Calculated properties

1. LaRhPdSnAs (P4/nmm): r2SCAN number of electrons in occupied 4s states per As atom 1.5, occupied As 4s band centre relative to E_F -11.72 eV, number of electrons in occupied 4p states per As atom 3.4, occupied As 4p band centre relative to E_F -3.92 eV
2. YIr3Si2 (P6/mmm): r2SCAN reflectance at a wavelength of 450 nm 55 %, reflectance at a wavelength of 550 nm 63 %, reflectance at a wavelength of 633 nm 63 %, reflectance at a wavelength of 650 nm 62 %
3. Na5CuO2(OH)2 (Pnma): r2SCAN m*_DOS (electrons) 0.86 m_e, effective density of states in the conduction band at 300 K 2e+19 cm^-3, gap to the next-higher conduction band 0.53 eV, hole effective mass 30 m_e, hole DOS mass m_dh 24 m_e, N_V (300 K) 3e+21 cm^-3
4. Cs2CoSiO4 (Cmc21): r2SCAN+U shear modulus μ 13.9 GPa, modulus of elasticity 37.2 GPa, Poisson's ratio (μ) 0.34, mass per unit volume 4.66 g cm⁻³, K 37.7 GPa, universal elastic anisotropy index 1.7
5. TlCuFeF6 (C2): r2SCAN+U electron effective mass m* 35.00 m_e
6. CaNi3Zn2 (P6/mmm): r2SCAN CIELAB lightness 81, CIELAB a* (+ red, − green) 1, CIELAB yellow-blue coordinate b* 14, chroma C* 15
7. Ca2Ir2In (C2/c): r2SCAN electronic density of states at the Fermi level N(E_F) 0.58 per eV per atom
8. Li4CdGe2S7 (Cc): r2SCAN Ge–S nearest-neighbor distance 2.17 Å, Li–S nearest-neighbor distance 2.39 Å, Cd–S nearest-neighbor distance 2.54 Å
9. Sc5Zr4 (I4/mmm): r2SCAN average Bader charge of Sc 0.85 e, average Bader charge of Zr -0.99 e
10. CsLiZnS2 (I-4m2): r2SCAN mean Cs Bader volume 35.0 Å³, mean Li Bader volume 3.3 Å³, mean Zn Bader volume 13.8 Å³, mean S Bader volume 31.9 Å³
11. CsRb2Pb2F7 (C2/m): r2SCAN a-axis hole effective mass 0.59 m_e, effective hole mass parallel to b 0.61 m_e, hole effective mass m_h* normal to the (001) plane 11 m_e
12. ScAl2F9 (P-3m1): r2SCAN compression modulus 121 GPa
13. MgIn2Ga4 (Cmmm): r2SCAN ΔH_f 0.02 eV atom⁻¹
14. HfTa6Mo2 (C2/m): r2SCAN zz component of the Hf electric-field-gradient tensor in its principal axis system 10.8 ×10²¹ V/m², hafnium electric field gradient (EFG) asymmetry parameter 0.58, unsigned quadrupole coupling constant (QCC) of Hf 878 MHz, highest Hf NQR frequency 182 MHz, zz component of the Mo electric-field-gradient tensor in its principal axis system -3.40 ×10²¹ V/m², molybdenum electric field gradient (EFG) asymmetry parameter 0.52
15. BaSrZrNbO6 (F-43m): r2SCAN shear modulus μ 92.2 GPa, modulus of elasticity 235 GPa, Poisson's ratio (μ) 0.28, mass per unit volume 5.99 g cm⁻³, K 175 GPa, universal elastic anisotropy index 0.36
16. Nb2Co2InSb (I-42d): r2SCAN energy above the convex hull 0.0 meV per atom, cohesive energy per atom 4.81 eV atom⁻¹, mass per unit volume 8.62 g cm⁻³, formation energy per atom including spin-orbit coupling -0.264 eV atom⁻¹
17. SrMnPtO6 (P312): r2SCAN shifted to the HSE06 gap n_⊥c (λ = 589 nm) 0.50, n_c(589 nm) 2.30
18. PdPt2AgB (P4/mmm): r2SCAN number of electrons in occupied 2p states per B atom 2.5, occupied B 2p band centre relative to E_F -5.35 eV
19. AlSi2Te6 (C2/c): r2SCAN+rVV10 ΔH_f -0.10 eV atom⁻¹
20. YFeRuSi2 (I-4m2): r2SCAN unsigned quadrupole coupling constant (QCC) of Ru 8.60 MHz, highest Ru NQR frequency 2.38 MHz, zz component of the Si electric-field-gradient tensor in its principal axis system 1.65 ×10²¹ V/m², silicon electric field gradient (EFG) asymmetry parameter 0.33
21. Cs2MnGeBr6 (Fm-3m): r2SCAN+U+rVV10 number of electrons in occupied 4p states per Ge atom 1.6, number of electrons in occupied 4p states per Br atom 5.6, occupied Br 4p band center relative to the valence band maximum -2.17 eV
22. AgI4 (P1): r2SCAN+rVV10 number of electrons in occupied 4d states per Ag atom 9.9, occupied Ag 4d band center relative to the valence band maximum -3.02 eV, number of electrons in occupied 5p states per I atom 5.1, occupied I 5p band center relative to the valence band maximum -2.20 eV
23. YSc3Pt4 (P4/mmm): r2SCAN DOS at E_F with SOC 0.54 per eV per atom, cohesive energy with SOC 5.83 eV atom⁻¹
24. Hf3Ti2In3 (P63/mcm): r2SCAN modulus of the Ti atomic spin moment with SO coupling 0.71 Bohr magnetons